Calculated properties

Calculations on Pb12Ti10NbTcO36 [Fmm2] with r²SCAN yield a magnetic moment of 0.00 μB per atom.

Calculations on Mg2Pd5Te [Pbam] with r²SCAN yield a magnetic moment of 0.00 μB per atom.